{"compound": "low-density amorphous InGaZnO4 (5.24 g/cm³)", "system": "Ga atom (bonded to 4 O at 1.82 to 1.86 Å), pristine, quenched model 3", "method": "DFT (r2SCAN)", "remark": "such values missed their lab check; a learned potential made the glass", "⁷¹Ga quadrupolar coupling constant C_Q [MHz]": -15.3, "asymmetry ηQ of the quadrupole coupling tensor": 0.75}